Computed values

formula	symmetry	case	functional	remark	binding energy of one added H atom [eV]	volume that one added H atom takes up [Å³]	change of the cell's net moment with one H atom added [μB]
Rh3Ge7	Im-3m	H interstitial defect (H_i)	r2SCAN meta-GGA	-	-0.99	6.4	0.00
Zn2Ni4Ca	P42/mnm	H interstitial defect (H_i)	r2SCAN meta-GGA	-	0.51	1.8	0.00
Rh2UB2C	I4/mmm	H interstitial defect (H_i)	r2SCAN meta-GGA	-	-0.70	2.7	0.12
Ga8CoLu2	P4/mmm	H interstitial defect (H_i)	r2SCAN meta-GGA	-	-0.69	3.9	0.00
Ni9Mg2Gd	R-3m	H interstitial defect (H_i)	r2SCAN meta-GGA	-	0.07	3.4	0.54
Co2SmSi2	I4/mmm	H interstitial defect (H_i)	r2SCAN meta-GGA	4f moments left out	-0.16	3.5	1.38
BeOs2V	Fm-3m	H interstitial defect (H_i)	r2SCAN meta-GGA	-	-0.49	2.8	0.00
MnP-type RhGe	-	H interstitial defect (H_i)	r2SCAN meta-GGA	-	-0.36	3.0	0.00
LuIr4B4	P42/n	interstitial H	r2SCAN meta-GGA	-	-0.85	3.2	0.00
Pt2SmB2C	I4/mmm	H interstitial defect (H_i)	r2SCAN meta-GGA	4f moments left out	-1.16	2.8	0.00
Al2Pd5Np	I4/mmm	H interstitial defect (H_i)	r2SCAN meta-GGA	-	-0.26	4.7	0.00
TlNi2Y5	I4/mcm	H interstitial defect (H_i)	r2SCAN meta-GGA	-	1.17	-0.4	0.00
Ga3RuSc	Pm-3m	H interstitial defect (H_i)	r2SCAN meta-GGA	-	-0.50	3.5	0.00
C49 ZrSi2	-	H interstitial defect (H_i)	r2SCAN meta-GGA	-	-0.98	3.1	0.00
IrRhScSi2	P4/nmm	H interstitial defect (H_i)	DFT (PBEsol)	-	-0.36	1.6	0.00
Ca5Pt2As	I4/mcm	interstitial H	r2SCAN meta-GGA	-	0.93	-2.8	0.00